InGaZnO4 quenched into the amorphous state at 270 K ps⁻¹, O atom (bonded to 1 In, 1 Ga and 1 Zn at 1.82 to 2.06 Å), defect-free, quenched sample 5 | LAK on r²SCAN geometries (remark: such values missed their lab check; a learned potential made the glass) | ¹⁷O QCC (C_Q): 5.81 MHz